Simulation summary

compound & symmetry & system & method & remark & energy of formation [eV per atom] \\
\hline
triclinic Cs4Au2Cu2TeSe2S & P1 & - & PBEsol & doubtful: it relaxed to a cell whose proportions differ from the given one's by over 8% & -0.70 \\
ScClI2 & C2/m & - & rVV10 & - & -1.87 \\
monoclinic ScIBr & P21/m & - & HSE06+D3(BJ) & doubtful: it includes the strain energy of another functional's geometry & -1.71 \\
tetragonal Hf4Ni4Al2SbAs & I-4 & - & WC & doubtful: it includes the strain energy of another functional's geometry & -0.69 \\
rhombohedral SrCaNF & R3m & - & PET-MAD-S 1.6 (machine-learned potential) & - & -2.18 \\
wolframite-type GaTaO4 & P2/c & - & rev-vdW-DF2 & doubtful: it includes the strain energy of another functional's geometry & -2.62 \\
SrMn2F6 & C2/m & - & r2SCAN & not the ground state & -3.31 \\
monoclinic As4Sb4TeSe5 & P2/m & - & r2SCAN+rVV10 & - & -0.11 \\
TaNiGa & P-6m2 & - & r2SCAN & - & -0.31 \\
trigonal Zr3S3Se2Te & P3m1 & - & HSE06+D3(BJ) & - & -1.61 \\
orthorhombic MoReS3Te & Pmn21 & - & MS-B86bl & doubtful: it includes the strain energy of another functional's geometry & -0.31 \\
rhombohedral HgIn4P4S & R3m & - & PBEsol & - & -0.22 \\
AgAuCu4Ga2Te8 & Imm2 & - & HSE06 & - & -0.21 \\
monoclinic Tl2RuCl2Br4 & C2/m & - & HSE06 & doubtful: it includes the strain energy of another functional's geometry & -0.80 \\
tetragonal Ti3Ru2Pt & P4/mmm & - & r2SCAN+SOC & doubtful: it includes the strain energy of another functional's geometry & -0.83 \\
Ti4ZnGa11 & P4mm & - & r2SCAN-L & doubtful: it includes the strain energy of another functional's geometry & -0.33 \\
trigonal KPbIrH6 & P3m1 & - & r2SCAN+rVV10 & - & -0.20 \\
monoclinic Cu2ZrS3 & P21/m & freestanding sheet, 1 monolayer & BEEF-vdW & doubtful: it includes the strain energy of another functional's geometry & -0.81 \\
cubic AgBC4P4 & P-43m & - & PBEsol+D3(BJ) & doubtful: it includes the strain energy of another functional's geometry & 1.26 \\
tetragonal Ti2RhSi2 & P4/mbm & - & PBEsol & - & -0.96 \\
orthorhombic Pb2SnSTeSe & Cmcm & - & MACE-MPA-0 (machine-learned potential) & - & -0.42 \\
monoclinic CoPt2Ge4 & C2/m & - & rev-vdW-DF2 & doubtful: it includes the strain energy of another functional's geometry & -0.35 \\
In2GaP2As & I-4m2 & - & r2SCAN & - & -0.39 \\
SrLa2ZrO6 & R3 & - & r2SCAN+D3(BJ)-ATM & - & -3.61 \\
orthorhombic Ti2MoC3 & Pnma & - & PBEsol & - & -0.68 \\
monoclinic Y4Si3Ge3 & Cm & - & PBEsol & - & -0.80 \\
Y4SnSiS2 & I-4m2 & - & r2SCAN+D3(BJ) & - & -1.64 \\
tetragonal BaGaAlS4 & P4/nbm & - & SCAN+rVV10 & - & -1.60 \\
orthorhombic Al5P2AsSb2 & Imm2 & - & PET-OMAD-S (machine-learned potential) & - & -0.33 \\
tetragonal LiAl5S4Se4 & P-42m & - & PET-OMAD-S (machine-learned potential) & - & -0.98 \\
tetragonal YCo4Sn6 & I-42m & - & r2SCAN & - & -0.14 \\
Au3Ag & I4/mmm & - & r2SCAN+SOC & doubtful: it includes the strain energy of another functional's geometry & -0.05 \\